First-principles data

HSE06 gives monoclinic VCdRbBr$_{6}$ [#5] a calculated smallest valence-to-conduction band separation at the same k-point of 2.79 eV.